DFT results

Compound  Space group  System  Functional  Remark  Conduction-band effective mass [m₀]
corundum-type Mg4Ta2O9  -  ε_biax = +2% in the (11-20) plane  DFT (PBEsol)  -  1.27
Ca4H6BrCl  No. 12  uniaxial strain ∥ [010]: -3%  DFT (PBEsol)  doubtful  0.57
Sc2Si4O11  No. 2  uniaxial strain ∥ [100]: +1.6%  DFT (LDA)  -  1.95
CaBr2  No. 166  -  MS1  -  0.85
ordered In0.25Ga0.5Al0.25As  No. 82  -  N12-SX  -  0.08
ordered Hg0.25Zn0.75S  No. 156  ε_biax = -2% in the (0001) plane  GLLB-SC  -  0.17
HBr phase III  -  ε_biax = -1.2% in the (001) plane  DFT (r2SCAN)  -  0.38
beta-BeO  -  ε_biax = +1% in the (100) plane  SCAN  -  0.57
Na2ScSbTe4  No. 10  -  hybrid DFT (HSE06)  -  0.19
H4Hg2N2BrCl  No. 25  -  LAK  -  0.49
NaZrPO5  C2/c  -  GAM  doubtful  1.64
CsScS2  No. 194  -  hybrid DFT (HSE06)  -  0.52
Ba4CdO5  No. 87  lattice parameters set to Ba4SrO5 values  SCAN+rVV10  -  0.40
AlSiGe2C3N  No. 6  -  TASK  -  0.35
C2Sb2O6S2  No. 15  at 6 GPa  HSE06+D3(BJ)  -  0.86
Sc2H2IBr3  P3m1  -  r2SCAN+D3(BJ)  -  1.77
KLaSn2O6  No. 123  uniaxial strain ∥ [100]: +1.2%  vdW-DF-cx  -  0.16
TiSeO  No. 144  lattice parameters set to GeSeO values  DFT (PBEsol)  -  4.49
CaB4O7  No. 63  +3.6% biaxial (001) strain at constant perpendicular cell length  DFT (r2SCAN)  -  0.67
Sr2Sc2O5  No. 123  -  LDA (VWN)  -  0.75
ordered CuIn0.5Al0.5O2  No. 10  ε_biax = +0.5% in the (100) plane  r2SCAN+D4  -  0.57
HgZn3S2Se2  Pmm2  -  HLE17  -  0.17
InGaO3  P61  -3% uniaxial strain along [0001], other dimensions held  DFT (r2SCAN)  -  0.33
kesterite-type Cu2ZnSiS4  -  -  HSE12s  -  0.25